Simulation summary

Formula; Space group; Case; Theory; Remark; Energy of formation [eV]
Ba₃InSe₄Cl; I4/mcm; neutral Ba monovacancy (14-fold site), 36 atoms per supercell, pure elements as reference; PBEsol+D3; doubtful: it includes the strain energy of another functional's geometry; 7.6
Sn₄GeSi₃; P1; neutral Ge monovacancy, 32 atoms per supercell, pure elements as reference; HSE; doubtful: it includes the strain energy of another functional's geometry; 1.6
TiRu₃P₂; Pmc2₁; neutral Ru-on-P antisite (next to 8 Ru and 1 Ti), 24 atoms per supercell, pure elements as reference; LDA; doubtful: it includes the strain energy of another functional's geometry; 3.3
BaVSnF6; P1; neutral Ba interstitial, 27-atom cell, from the pure elements; GGA-PBEsol; doubtful; -1.1
Hf₂MoPd; Fm3̄m; neutral Hf-on-Mo antisite, 32 atoms per supercell, pure elements as reference; r2SCAN+SOC; doubtful: it includes the strain energy of another functional's geometry; 1.7
In₃Ga₅Se₆S₂; P3m1; neutral In monovacancy (site 1 of 3), 48 atoms per supercell, pure elements as reference; optB88-vdW; doubtful: it includes the strain energy of another functional's geometry; 1.8
La2Pd4InAl3; C222; neutral Al vacancy (5-fold site), 30-atom cell, from the pure elements; r²SCAN; doubtful; 1.9
Ti₂Si₃C₅; Imm2; neutral Si-on-Ti antisite, 50 atoms per supercell, pure elements as reference; r2SCAN+rVV10; doubtful: it includes the strain energy of another functional's geometry; 0.2
Al₃As₂Sb; Pm; neutral H in an interstitial position, 48 atoms per supercell, pure elements as reference; r2SCAN+D3(BJ)-ATM; doubtful: it includes the strain energy of another functional's geometry; 1.6
NpOS; P4/nmm; neutral Np monovacancy, 24 atoms per supercell, pure elements as reference; r²SCAN; -; 8.4
Y₄CNO₂; I4/mmm; neutral N-on-C antisite, 32 atoms per supercell, pure elements as reference; r²SCAN; -; -2.3
ZrPt₂S₂Te₄; P3m1; neutral Zr-on-Pt antisite (next to 6 Te), 36 atoms per supercell, pure elements as reference; MS0; doubtful: it includes the strain energy of another functional's geometry; -0.5